{"compound": "W2SeO5", "space_group": "I4/mmm, no. 139", "method": "DFT-PBEsol", "remark": "doubtful: the cell and its end members may not have kept one structure", "energy relative to the composition-weighted average of WO3 and WSe3 in their Pm-3m forms [meV/atom]": 133.9}
{"compound": "WSe2O", "space_group": "P4/mmm, no. 123", "method": "DFT-PBEsol", "remark": "doubtful: the cell and its end members may not have kept one structure", "energy relative to the composition-weighted average of WO3 and WSe3 in their Pm-3m forms [meV/atom]": -31.92}